Calculated properties

Within r2SCAN meta-GGA, La2MgAg3Sn4 in P-4m2 is found to have a nearest-neighbour bond length d(Ag–Sn) of 2.66 Å, a nearest-neighbour bond length d(Mg–Sn) of 2.85 Å and a nearest-neighbour bond length d(La–Sn) of 3.49 Å.